Simulation summary

| Formula | Case | Theory | Remark | Isotropic hyperfine constant a of yttrium-89 [MHz] | Axial component b of the ⁸⁹Y hyperfine tensor (where A∥ = a + 2b) [MHz] |
|---|---|---|---|---|---|
| cubic yttrium oxide | N_O-V_Y complex, charge -1, spin 1/2, on the Y site with 6 O at a mean 2.28 Å, about C1 symmetry, nucleus: Y with 5 O at 2.14 to 2.29 Å, 3.48 Å from the atom with the most spin | PBEsol on HSE06 geometries | this charge is never the stable one; the isotropic part lacks core polarization | -1.16 | -0.37 |